MgPt5Ag2(100) surface in I4/mmm (film 3.9 angstroms in thickness) was studied in GGA-PBEsol, where its density of states within about 0.2 eV of the Fermi level equals 1.147 states/eV per atom.

Within optB88-vdW, Mg2RuGa(10-10) surface in P63/mmc (film 3.7 angstroms in thickness) (remark: doubtful: it includes the strain energy of another functional's geometry) is found to have a surface energy of 1.16 J/m².

Pt2PdZn4 in I4/mmm was studied in rev-vdW-DF2, where its density of states within about 0.4 eV of the Fermi level equals 0.288 states/eV per atom.

Neutral antisite P on the Ga sublattice (P_Ga) (site 2 of 6) in Ga3PAs2 in P3m1 (simulation box of 36 atoms) was studied in DFT-LDA (remark: doubtful), where its net spin moment of the cell equals 0.064 μB and its largest spin moment on one atom equals 0.007 μB.